Computed values

Crystal & Symmetry & Case & Functional & Remark & Average electron effective mass [m_0] & experiment \\
\hline
AuGaBr4 & - & sheet, on the lattice of AgGaBr4 & PBE & doubtful & 0.77 & - \\
Mg$_2$TiGeO$_6$ & R3 & (0001) plane strained biaxially by +3.6% & PBEsol & - & 1.26 & - \\
Ba3ZrTi2O9 & Amm2 & - & PBEsol & - & 0.65 & - \\
Ca$_2$SrP$_2$O$_8$ & R$\bar{3}$m & +3.6% uniaxial deformation along [0001], cell otherwise fixed & PBEsol & - & 1.45 & - \\
gamma-TaNO & - & (001) plane strained biaxially by -1.6% & r2SCAN & doubtful & 0.81 & - \\
ordered Ge$_{2.5}$Si$_{0.5}$N$_4$ & I$\bar{4}$ & (001) plane strained biaxially by -1.2% & PBEsol & - & 0.26 & - \\
ScBa$_2$TaO$_6$ & Amm2 & using the ScPb$_2$TaO$_6$ cell parameters & TPSS & doubtful & 0.54 & - \\
MgPbO2 & Amm2 & -1.5% biaxial strain in the (010) plane, other dimensions held & PBE & - & 0.39 & - \\
CuBiSCl$_2$ & Cmcm & - & PBE+D3(BJ) & - & 0.43 & - \\
cubic perovskite potassium trifluoronickelate & - & uniaxial [110] strain of +1.2% & mBJ & doubtful & 2.98 & - \\
zircon (ZrSiO$_4$) & - & - & PBEsol & doubtful & 7.52 & - \\
SrMgF$_4$ (strontium magnesium tetrafluoride) & R$\bar{3}$m & - & PBE & - & 0.50 & - \\
ordered Mg$_{0.5}$Zn$_{0.5}$SiO$_3$ & R3 & - & r2SCAN & - & 0.40 & - \\
ordered W$_{0.25}$Mo$_{0.75}$S$_2$ & Pmm2 & (010) plane strained biaxially by +0.75% & r2SCAN+D3(BJ) & - & 0.62 & - \\
LaFeAl$_2$O$_6$ & R32 & using the LaLuAl$_2$O$_6$ cell parameters & PBE & - & 1.74 & - \\
HgPNI2 & Amm2 & at 1 GPa & optB88-vdW & doubtful: the k-points may have missed a band edge, or a crossing of bands & 0.82 & - \\
sylvite (muriate of potash) & - & - & PBEsol & - & 0.44 & electron mass = 0.922 m_e (polaron mass, cyclotron resonance) \\
ordered Ga$_{0.5}$Al$_{0.5}$As & Cm & - & vdW-DF-cx & - & 0.07 & - \\
Se$_5$S & P1 & uniaxial [001] strain of +2% & GLLB-SC & - & 0.30 & - \\
KLaHf$_2$O$_6$ & Amm2 & under 2 GPa pressure & PBEsol & - & 0.59 & - \\
PbMoO$_5$ & Amm2 & - & r2SCAN & doubtful & 0.25 & - \\
rhombohedral potassium metaniobate & - & uniaxial [11$\bar{2}$0] strain of +1% & r2SCAN & - & 0.63 & - \\
K$_2$AgSb & Cmcm & - & WC & - & 0.42 & - \\
Mg3CdHgSSe4 & Pm & +2.4% biaxial strain in the (001) plane & PBEsol & - & 0.09 & - \\
ordered Hf$_{0.25}$Zr$_{0.75}$O$_2$ & Amm2 & uniaxial [010] strain of +0.75% & PBE & - & 0.86 & - \\
LiBS$_2$ (lithium metathioborate) & P3m1 & uniaxial [0001] strain of +2% & rev-vdW-DF2 & - & 0.41 & - \\
PbSiN$_2$ & P3m1 & (0001) plane strained biaxially by +1% & LDA & doubtful & 0.63 & - \\
InGaAl2Sb4 & P1 & P1 order with 58% unlike pairs & PBE & - & 0.04 & - \\
CaSrZr2O6 & Amm2 & - & vdW-DF2 & - & 0.84 & - \\
AuBiF4 & Cmmm & - & rev-vdW-DF2 & - & 0.67 & - \\
Cs2KYF6 & Fm-3m & - & rev-vdW-DF2 & - & 0.46 & - \\
YSc$_2$InN$_4$ & R$\bar{3}$m & (10$\bar{1}$0) plane strained biaxially by +1% & PBEsol & doubtful & 0.37 & - \\